tetragonal Cs$_{2}$Cu$_{2}$TiSe$_{4}$ (P4$_{2}$/mcm, tetragonal) was studied in hybrid DFT (HSE06), where its calculated least direct gap equals 2.68 eV and its calculated band gap with spin-orbit coupling equals 2.23 eV.

Within DFT (r2SCAN), orthorhombic LaCu$_{4}$Ga (Cmmm, orthorhombic) is found to have an absorption of a small sphere in water (400 to 700 nm) of 25 μm²/μm³ and an absorption of a small sphere in water (700 to 1350 nm) of 3.7 μm²/μm³.

monoclinic Ca$_{8}$Mg$_{2}$Ga (C2/m, monoclinic) was studied in DFT (r2SCAN), where its plasma frequency equals 2.45 eV, its rms Fermi velocity equals 2.94 ×10⁵ m/s, its resistivity times mean free path equals 26.8 ×10⁻¹⁶ Ω m², its lowest plasma frequency equals 2.21 eV, its highest plasma frequency equals 2.75 eV and its resistivity times mean free path along best axis equals 21.4 ×10⁻¹⁶ Ω m².

orthorhombic AgZn$_{2}$Al (Pmmm, orthorhombic) was studied in DFT (r2SCAN), where its unscreened plasma energy of free electrons equals 7.69 eV, its least unscreened plasma energy over polarisations equals 6.68 eV, its lowest plasmon equals 12.16 eV, its plasmonic quality −ε1/ε2 at 633 nm equals 1.1, its sunlight absorbed by an opaque piece equals 20 % and its daylight through a 10 nm film equals 16 %.

orthorhombic Ca$_{3}$CrN$_{3}$ (Cmcm, orthorhombic) was studied in DFT (r2SCAN), where its elastic constant (C44) equals 55.2 GPa, its elastic constant (C55) equals 46.3 GPa and its elastic constant (C66) equals 54.3 GPa.

monoclinic Ba$_{3}$PdAu (C2/m, monoclinic) was studied in DFT (r2SCAN), where its reflectance (450 nm) equals 37 %, its reflectance (550 nm) equals 38 %, its reflectance (633 nm) equals 37 % and its reflectance (650 nm) equals 37 %.

Ra2EuWO6 (Fm-3m) was studied in DFT (r2SCAN), where its calculated band gap with spin-orbit coupling equals 0.00 eV.

tetragonal Ba$_{4}$Zn$_{3}$Bi$_{8}$ (P$\bar{4}$m2, tetragonal) was studied in r²SCAN+rVV10, where its mean Bader charge (Ba) equals 1.24 e, its mean Bader charge (Zn) equals 0.15 e and its mean Bader charge (Bi) equals -0.68 e.

C14H12O10Pb2S2 (P21/c) was studied in r²SCAN+rVV10, where its field gradient Vzz (Pb) equals -13.1 ×10²¹ V/m², its field gradient's asymmetry (Pb) equals 0.39, its field gradient Vzz (S) equals -0.98 ×10²¹ V/m², its field gradient's asymmetry (S) equals 0.28, its quadrupole coupling size (S) equals 1.65 MHz and its highest NQR line (S) equals 0.836 MHz.

Within r²SCAN+rVV10, Ba2Pt4BiSb3 (P-4m2) is found to have a states at Fermi level with spin-orbit coupling of 0.49 per eV per atom.

tetragonal CaCuSeF (P4/nmm, tetragonal) was studied in r²SCAN shifted to the HSE06 gap, where its calculated onset above band gap equals 0.05 eV, its onset of direct absorption at 10 per μm equals 3.55 eV, its direct absorption at 589 nm equals 0.00 per μm and its efficiency of an ideal solar cell 0.5 μm thick by direct absorption equals 10.6 %.

Within r²SCAN shifted to the HSE06 gap, monoclinic ordered In$_{0.125}$Ga$_{0.875}$N (Cm, monoclinic) is found to have a refractive index at 589 nm (along b) of 2.36, a refractive index at 589 nm (nearly perpendicular to the ab plane) of 2.36 and a refractive index at 589 nm (at 3° from a) of 2.39.

triclinic Ca$_{3}$C$_{3}$Se (P1, triclinic) was studied in DFT (r2SCAN), where its distance to the next valence band equals 0.75 eV.

tetragonal La$_{4}$NiBi$_{2}$ (I4/mmm, tetragonal) was studied in r²SCAN+rVV10, where its volume equals 33 Å³/atom.

tetragonal YBiOSe$_{2}$ (P4/nmm, tetragonal) was studied in r²SCAN+rVV10, where its volume equals 23 Å³/atom.

Within r²SCAN+U, cubic Cs$_{2}$LiMoF$_{6}$ (Fm$\bar{3}$m, cubic) is found to have a mean Bader basin volume (Cs) of 29.3 Å³, a mean Bader basin volume (Li) of 3.8 Å³, a mean Bader basin volume (Mo) of 12.3 Å³ and a mean Bader basin volume (F) of 14.5 Å³.

triclinic Fr$_{2}$AgAsS$_{4}$ (P$\bar{1}$, triclinic) was studied in r²SCAN+rVV10, where its electrons per atom (filled shells, Ag 4d) equals 9.8, its band centre from the valence band top (filled shells, Ag 4d) equals -2.77 eV, its electrons per atom (filled shells, As 4s) equals 1.4, its band centre from the valence band top (filled shells, As 4s) equals -12.88 eV, its electrons per atom (filled shells, As 4p) equals 2.7 and its electrons per atom (filled shells, S 3p) equals 4.8.

tetragonal BaNiCuGe$_{2}$ (I$\bar{4}$m2, tetragonal) was studied in DFT (r2SCAN), where its formation energy equals -0.4 eV/atom.

orthorhombic Ca$_{4}$N$_{2}$Se (Cmcm, orthorhombic) was studied in DFT (r2SCAN), where its elastic constant (C44) equals 43.3 GPa, its elastic constant (C55) equals 33.5 GPa and its elastic constant (C66) equals 36.6 GPa.

Within r²SCAN+U+rVV10, monoclinic Cr(BF$_{4}$)Cl (C2/m, monoclinic) is found to have an electron mass (at 8° from the normal to the bc plane) of 11 m_e and an electron mass (at 8° from c) of 18 m_e.

Within DFT (r2SCAN), Rh5Ga2As (Pbam) is found to have a formation energy of -0.5 eV/atom.

tetragonal V$_{3}$WMo$_{4}$ (P4/mmm, tetragonal) was studied in DFT (r2SCAN), where its nearest neighbours (V–Mo) equals 2.66 Å and its nearest neighbours (W–Mo) equals 2.68 Å.

Within DFT (r2SCAN), orthorhombic MgGa$_{14}$Sn (Amm2, orthorhombic) is found to have a formation energy of 0.1 eV/atom.

monoclinic K$_{5}$H$_{3}$Br$_{2}$ (C2/m, monoclinic) was studied in r²SCAN+rVV10, where its nearest neighbours (K–H) equals 2.65 Å and its nearest neighbours (K–Br) equals 3.26 Å.

Within hybrid DFT (HSE06), hexagonal La$_{2}$NiSb$_{2}$ (P6$_{3}$/mmc, hexagonal) is found to have a calculated band gap with spin-orbit coupling of 0.00 eV.

Within DFT (r2SCAN), cubic CoPtZnAl (F$\bar{4}$3m, cubic) is found to have an interband ε2 (0.5 eV) of 40, an interband ε2 (0.75 eV) of 42, an interband ε2 (1 eV) of 37, an interband ε2 (1.25 eV) of 28, an interband ε2 (1.5 eV) of 27 and an interband ε2 (2 eV) of 25.

Within r²SCAN+U, monoclinic lithium manganese hydroxysulfate (P2$_{1}$/c, monoclinic) is found to have a bulk over shear modulus of 1.78, a longitudinal sound speed of 5.38 km/s, a transverse sound speed of 3.05 km/s, a mean sound speed of 3.40 km/s, a Debye temperature of 460 K and a minimum lattice thermal conductivity of 1.3 W/(m K).

monoclinic NaCaGeBr$_{5}$ (C2/c, monoclinic) was studied in r²SCAN+rVV10, where its electron density of states mass equals 2.5 m_e, its effective density of conduction states at 300 K equals 9.8e+19 per cm³, its distance to the next conduction band equals 0.05 eV, its hole mass equals 1.2 m_e, its hole density of states mass equals 4.5 m_e and its effective density of valence states at 300 K equals 2.4e+20 per cm³.

rhombohedral PbSnPoSe (R3m, rhombohedral) was studied in r²SCAN+rVV10 shifted to the HSE06 gap, where its calculated onset above band gap equals 0.17 eV, its onset of direct absorption at 10 per μm equals 1.04 eV, its direct absorption at 589 nm equals 120 per μm and its efficiency of an ideal solar cell 0.5 μm thick by direct absorption equals 3.8 %.

tetragonal LiZn$_{2}$GaSe$_{4}$ (I$\bar{4}$2m, tetragonal) was studied in DFT (r2SCAN), where its bulk over shear modulus equals 2.10, its longitudinal sound speed equals 4.25 km/s, its transverse sound speed equals 2.29 km/s, its mean sound speed equals 2.56 km/s, its Debye temperature equals 268 K and its minimum lattice thermal conductivity equals 0.61 W/(m K).

monoclinic Ba$_{3}$Ta$_{2}$Se$_{9}$ (P2$_{1}$/c, monoclinic) was studied in r²SCAN+rVV10, where its distance to the next valence band equals 0.00 eV.

tetragonal CaY$_{3}$Ag$_{4}$ (P4/mmm, tetragonal) was studied in DFT (r2SCAN), where its interband ε2 (3 eV) equals 5.1 and its interband ε2 (5 eV) equals 4.8.